First-principles data

compound  symmetry  method  result
tetragonal KNbOF3  P4mm  PBEsol  largest local moment 0.30 μ_B; magnetization 0.00 T; ferromagnetic stabilization energy relative to the lowest competing magnetic order -90 meV per magnetic atom
rhombohedral GdTiN2  R-3m  PBE  largest local moment 6.77 μ_B; magnetization 1.64 T; abs(P(E_F)) 18 %; ferromagnetic stabilization energy relative to the lowest competing magnetic order 4 meV per magnetic atom